First-principles data

Within r²SCAN+rVV10 shifted to the HSE06 gap, monoclinic MnBaCsS₄ in P2₁/m is found to have an index of refraction at 35° to the a-axis for a wavelength of 589 nm of 2.29, a RI at 589 nm (along b) of 2.39 and a n (λ = 589 nm, E at 55° to c) of 2.41.